We ran DFT (r2SCAN) on CoSi$_{2}$ (space group No. 140) (at 3 gigapascals) and found that its DOS within ~0.2 eV of E$_{F}$ is 0.314 states/eV per atom. When SrMgAu$_{2}$ (space group No. 123) is calculated with r²SCAN+SOC (remark: doubtful), the ⟨v$_{F}$⟩ is 6.678 10⁵ m/s. We ran HSE06+D3(BJ) on HgB2C8As8 (space group P-3m1) and found that its calculated band gap is 0.70 eV. We ran DFT (r2SCAN) on MgLaPtAu (space group No. 160) and found that its formation energy per atom is -0.94 eV per atom. When ZrNi$_{2}$In$_{3}$ (space group No. 191) is calculated with DFT-PBEsol, the in-plane ρ$_{0}$ × λ (⊥ c) is 14.45 10⁻¹⁶ Ω m², the ρλ along the c-axis is 17.04 10⁻¹⁶ Ω m², the Poisson's ratio (Hill) is 0.303, the longitudinal sound speed in the polycrystalline material is 4.731 km s⁻¹, the polycrystalline shear wave velocity is 2.517 km s⁻¹ and the Debye temperature from elastic wave velocities is 319.2 K. When InSiTe$_{3}$ (space group No. 162) (-2.4% strain applied along the [1-100] axis) is calculated with MACE-MPA-0+D3(BJ) (machine-learned potential), the strain energy E$_{s}$ is 3.126 meV/atom and the uniaxial stress (tension positive) is -1.364 GPa. We ran PET-MAD-S 1.6 (machine-learned potential) on MoP$_{2}$ (space group No. 36) ((100)-plane biaxial strain: +2%, cell clamped out of plane) and found that its lowest optical phonon frequency at Γ (imaginary shown as negative) is 188.5 cm^-1. We ran hybrid DFT (HSE06) on Na$_{2}$TaBiO$_{6}$ (space group No. 146) (remark: without LO-TO splitting) and found that its maximum zone-center phonon frequency (no LO-TO splitting) is 860 cm^-1. We ran DFT (r2SCAN) on Mg$_{2}$ZnC$_{3}$N$_{6}$ (space group No. 12) (at 16 gigapascals) and found that its longest N–neighbour distance in the first coordination sphere is 1.213 Å and its volumetric change is -13.40 %. We ran DFT (r2SCAN) on Mg$_{2}$Y$_{2}$ZnAu$_{3}$ (space group No. 107) and found that its mass density is 9.013 g cm⁻³, its average nearest-neighbor distance is 2.913 Å, its a-axis length is 4.877 Å, its lattice parameter c is 13.67 Å and its ⟨d⟩ from the Zn site to its 9 NNs is 2.986 Å. We ran DFT-PBEsol on CsGaSbH (space group No. 156) and found that its Debye temperature from elastic wave velocities is 202.3 K. When TiTaRe$_{2}$Mo$_{4}$ (space group No. 166) is calculated with DFT (r2SCAN), the electrical resistivity at 300 K is 6.5 micro-ohm cm.